First-principles data

polar orthorhombic (Pca21) HfO2 with Mn on 3.12% of the cation sites and compensating vacancies on 1.56% of the O sites, stress-free, one quasi-random Hf31MnO63 cell
functional: r²SCAN+rVV10
Bader charge of Mn (average): 1.50 e
Bader charge of Hf (average): 2.73 e
Bader charge of O (average): -1.37 e